* Zr₃IrGa₅ (#189): HSE06 hybrid DFT theoretical energy band gap 0.00 eV
* ordered Cd₀.₅Hg₀.₅S₀.₅Se₀.₅ (#160): r2SCANh theoretical energy band gap 0.62 eV
* SnCd₄Se₅ (#82): HSE06 hybrid DFT theoretical energy band gap 1.87 eV
* Cs4Mg2Zn2As3P (Fmm2): HSE06 hybrid DFT CBM effective mass 0.19 mₑ
* Ge2SSeTe2 (C2), on the lattice of Sn2SSeTe2: HSE06 hybrid DFT theoretical energy band gap 1.12 eV
* ordered PbS₀.₂₅Se₀.₅Te₀.₂₅ (#160): DFT (PBEsol) CBM effective mass 0.37 mₑ
* Cs2K2Mg4Sb3As (I4mm): DFT (PBEsol) V/N 32.5 Å³/atom
* ordered TiS₀.₅Se₀.₅Te (#6): rVV10 V/N 24.7 Å³/atom
* Ca₂Au (#64), -0.5% uniaxial strain along [100]: HSE06 hybrid DFT N(E) within ~0.2 eV of E_F 0.618 states/eV per atom
* GaTaO4 (C2/m): r2SCAN meta-GGA Ta–neighbour distance averaged over the 6 closest atoms 2.008 angstrom
* HfPt₂S₆ (#12): DFT-LDA (remark: doubtful: it includes the strain energy of another functional's geometry) formation energy per atom -0.94 eV per atom
* Al4P2AsSb (R3m), +3% biaxial strain in the (0001) plane: DFT (PBEsol) theoretical direct gap E_g,dir 0.536 eV
* Sr2LaTaO6 (C2/m): DFT (PBEsol) orientationally averaged effective hole mass (harmonic average) 3.317 mₑ, G_VRH 48.37 GPa, Hill Young's modulus E_H 129.5 GPa, isotropic Poisson ratio (VRH) 0.339, polycrystalline longitudinal sound velocity 5.500 km s⁻¹
* HfAuCuZn (#216): DFT (PBEsol) lowest zone-center optical phonon frequency (negative if imaginary) 109.0 cm⁻¹
* VRuPtAu (#47), -1.5% biaxial strain in the (100) plane: r2SCAN meta-GGA (remark: doubtful) lowest zone-center optical phonon frequency (negative if imaginary) 99.84 cm⁻¹
* Ti₄CuInC₂ (#187): r2SCAN meta-GGA V/N 14.0 Å³/atom
* ordered Cd₀.₅Mg₀.₅S₀.₇₅Se₀.₂₅ (#25), at 1 GPa: r2SCAN meta-GGA (remark: without LO-TO splitting) highest Γ-point phonon frequency 378 cm⁻¹
* NiCu2In4 (R-3m), +1% biaxial strain in the (0001) plane: DFT (PBEsol) N(E) within ~0.2 eV of E_F 0.433 states/eV per atom, strain energy E_s 0.969 meV/atom, mean biaxial stress (tension positive) 0.912 GPa
* KGaSe₂ (#15), +2.4% biaxial strain in the (001) plane: DFT (PBEsol) lowest zone-center optical phonon frequency (negative if imaginary) 26.52 cm⁻¹, ⟨ε_∞⟩ 4.631, orientationally averaged refractive index in the long-wavelength limit 2.152
* HfAgPtZn (#119): DFT-LDA formation energy per atom -0.51 eV per atom
* Cs₄ZnP₂ (#166): HISS+SOC theoretical energy band gap 1.71 eV
* KCl₂ (#12): DFT (PBEsol) lowest zone-center optical phonon frequency (negative if imaginary) 39.02 cm⁻¹
* ordered CdSi₀.₅Ge₀.₅PBi (#5): DFT-LDA formation energy per atom 0.10 eV per atom
* NaBiZr2O6 (Imm2): vdW-DF3-opt1 V/N 13.4 Å³/atom
* Si₅C₃ (#160), -2% uniaxial strain along [0001]: r2SCAN meta-GGA unit-cell edge length a 3.187 angstrom, c-axis length 33.58 angstrom, ρ 2.977 g/cm³, average nearest-neighbour interatomic distance 1.878 angstrom, shortest C–X distance (X in the first shell) 1.624 angstrom, distance from C to its farthest first-shell neighbor 1.930 angstrom
* LaInSe₂ (#11): DFT (PBEsol) shear sound speed (polycrystalline) 2.235 km s⁻¹, Debye temperature from elastic constants 250.4 K
* FrRbSe₂S₂ (#12): r2SCAN meta-GGA (remark: doubtful: it relaxed to a cell whose proportions differ from the given one's by over 8%) formation energy per atom -0.69 eV per atom
* LuNbO₄ (#63): HSE06+BSE (remark: doubtful) binding energy of the lowest Q = 0 exciton 1.089 eV, spectral position of the lowest-energy bright exciton 4.867 eV, n(589 nm) with excitonic effects 2.003
* Ga₄Al₃As₃Sb₄ (#160): PET-OMAD-S (machine-learned potential) G_VRH 30.26 GPa, Hill Young's modulus E_H 76.58 GPa, elastic constant C11 99.01 GPa, elastic constant C12 33.34 GPa, elastic constant C13 29.16 GPa, elastic constant C33 108.6 GPa
* La₂NiO₂ (#139), on the lattice of La2NiN2: PBEsol+DMFT theoretical energy band gap 0.00 eV
* Y2Rh3Zn (R-3m): DFT (PBEsol) elastic constant C33 245.8 GPa, elastic constant C44 34.66 GPa, orientationally averaged unscreened plasma frequency 4.065 eV, in-plane Drude plasma frequency 3.806 eV, intraband plasma energy for polarisation parallel to the c axis 4.538 eV, bulk resistivity × MFP, directional mean 13.30 10⁻¹⁶ Ω m²
* ordered Cd₀.₅Hg₀.₅C₂N₂Se₀.₅S₁.₅ (#1): r2SCAN meta-GGA ρ 3.322 g/cm³, average nearest-neighbour interatomic distance 1.486 angstrom, b lattice parameter 8.508 angstrom, c-axis length 8.549 angstrom, mean Se NN distance 1.797 angstrom, mean S NN distance 1.635 angstrom